DFT results

PBEsol on HSE06 geometries predicts that Zn on Al's site next to interstitial H in wurtzite AlN (P63mc) (charge +1, spin 1/2, about Cs symmetry, nucleus: Zn with 1 H at 1.85 Å, 3 N at 1.89 to 2.04 Å and 2 Al at 2.62 to 2.63 Å, part of the defect, 2.04 Å from the atom with the most spin) (remark: the isotropic part lacks core polarization) has an isotropic ⁶⁷Zn hyperfine coupling a of -28.3 MHz and an axial ⁶⁷Zn hyperfine coupling b (A∥ = a + 2b) of 6.61 MHz.